Simulation summary

When an interstitial Os atom in diamond cubic Si (charge 0, spin 1, about Td symmetry, nucleus: Si with 4 Si at 2.32 to 2.39 Å and 1 Os at 2.45 Å, 2.45 Å from the atom with the most spin, mean of 4 alike) is calculated with HSE06 hybrid DFT (remark: the isotropic part lacks core polarization), the smallest-magnitude principal value of the ²⁹Si hyperfine tensor is -1.00 MHz, the median-magnitude eigenvalue of A(²⁹Si) is -16.1 MHz and the ²⁹Si HF tensor principal value A_ii (largest in magnitude) is -16.1 MHz.